interfacial diffusion of Mn along the Ti-terminated Cu(111)–TiN(111) coincidence boundary, 4:3 surface unit cells, twist angle 30°, in-plane strain in TiN of -2.4% and -2.4% / DFT (PBEsol) (remark: the same calculation in r2SCAN missed its lab check; an idealized interface; may depend on the cell's width) / segregation energy from the energetically most favorable site in bulk copper (negative if exothermic) -0.08 eV
amorphous mixed oxide of indium, gallium and zinc in the atomic proportions 2:3:1, O atom (bonded to 2 Ga and 2 Zn; 3.18 Å from the defect) at an O vacancy (charge 0; the missing O was bonded to 1 In and 2 Ga; nearest metals In at 1.4 Å, Ga at 2.0 Å, Ga at 2.5 Å, Zn at 3.5 Å and Ga at 3.5 Å) / DFT (r2SCAN) (remark: such values missed their lab check; a learned potential made the glass) / ¹⁷O quadrupole coupling constant (C_Q) -2.35 MHz / asymmetry parameter of the nuclear quadrupole interaction 0.66